DFT results

When CaLaCrO4 in Cmc21 is calculated with r2SCAN+U, the mass density is 5.48 g/cm³ and the formation energy with respect to competing phases is 45 meV atom⁻¹.
We ran r2SCAN+U on Li7Fe9O16 in P-1 and found that its mass density is 4.51 g/cm³ and its formation energy with respect to competing phases is 26 meV atom⁻¹.
We ran r2SCAN on LiScO2 in I41/amd and found that its mass density is 3.44 g/cm³ and its crystal binding energy relative to isolated atoms is 6.07 eV/atom.
As measured, AgAlS2 (chalcopyrite, I-42d) has a density of 3.94 g/cm³. When AgAlS2 in P3m1 is calculated with r2SCAN+rVV10, the mass density is 4.56 g/cm³, the formation energy with respect to competing phases is 54 meV atom⁻¹ and the crystal binding energy relative to isolated atoms is 4.11 eV/atom.
We ran r2SCAN+rVV10 on Rb2PdSe3S3 in Pm and found that its mass density is 4.13 g/cm³, its formation energy with respect to competing phases is 40 meV atom⁻¹ and its crystal binding energy relative to isolated atoms is 3.23 eV/atom.
When Yb2FeP2 in P63/mmc is calculated with r2SCAN, the mass density is 7.94 g/cm³, the crystal binding energy relative to isolated atoms is 4.20 eV/atom and the D(EF) is 1.409 per eV per atom.
When Li2V(PO4)F2 in Pc is calculated with r2SCAN+U, the mass density is 3.14 g/cm³ and the formation energy with respect to competing phases is 34 meV atom⁻¹.
We ran r2SCAN on Ba2Ti2Fe2As4O in I4/mmm and found that its mass density is 5.83 g/cm³, its crystal binding energy relative to isolated atoms is 4.67 eV/atom and its D(EF) is 0.38 per eV per atom.
When Y2MnCo2Ni in C2/m is calculated with r2SCAN, the mass density is 7.02 g/cm³, the crystal binding energy relative to isolated atoms is 4.43 eV/atom and the D(EF) is 0.52 per eV per atom.
When CoSe2 (Pa-3) is measured, the density is 7.1618 g/cm³ (300 K). We ran r2SCAN on trogtalite (CoSe2) and found that its mass density is 7.07 g/cm³, its formation energy with respect to competing phases is 10 meV atom⁻¹, its crystal binding energy relative to isolated atoms is 3.59 eV/atom and its D(EF) is 0.26 per eV per atom.
We ran r2SCAN on NaZnH3 in C2/c and found that its mass density is 2.52 g/cm³, its formation energy with respect to competing phases is 12 meV atom⁻¹ and its crystal binding energy relative to isolated atoms is 2.07 eV/atom.
When SrDyV2O6 in P-1 is calculated with r2SCAN+U, the mass density is 6.54 g/cm³.
When FeSbF6 in R-3 is calculated with r2SCAN+U, the mass density is 4.07 g/cm³.
We ran r2SCAN+D4 on SeBr2 in R-3 and found that its mass density is 4.01 g/cm³ and its formation energy with respect to competing phases is 137 meV atom⁻¹.
When Na2Tl3MnS4 in P1 is calculated with r2SCAN, the mass density is 5.38 g/cm³, the formation energy with respect to competing phases is 97 meV atom⁻¹ and the crystal binding energy relative to isolated atoms is 3.10 eV/atom.
As measured, CaSiO3 (C2/c) has a density of 2.905 g/cm³ (α, pseudowollastonite). When two-layer pseudowollastonite (CaSiO3) is calculated with r2SCAN, the mass density is 2.92 g/cm³, the formation energy with respect to competing phases is 17 meV atom⁻¹ and the crystal binding energy relative to isolated atoms is 6.31 eV/atom.